Computed values

CCSD(T)//ωB97X-D3(BJ) run on process e⁻ + GeCl2(OH)2 → GeCl2(OH) + OH⁻ (dissociative attachment, gas phase) (remark: not checked against measurements) finished: 0 K thermochemical threshold energy = 2.60 eV
HSE06 on r2SCAN geometries run on amorphous In-Ga-Zn oxide (In:Ga:Zn = 5:1:6), O atom (bonded to 3 In at 2.10 to 2.17 Å), defect-free, quenched sample 4 (remark: such values missed their lab check; a learned potential made the glass) finished: ¹⁷O NMR quadrupolar coupling parameter C_Q = 3.62 MHz